Calculations on the solute Co on the (0001) surface of hexagonal Ru [P6<sub>3</sub>/mmc] (unreconstructed, with the A step (close-packed, with a square microfacet), on the vicinal (01-19) surface with terraces 10.5 Å wide on average, between A and B steps in turn, one Co per 8.1 Å of step, with Co in place of a top-layer Ru atom at the step's foot) with LDA on rescaled PBEsol geometries yield a μ(Co) of 0.0 μB.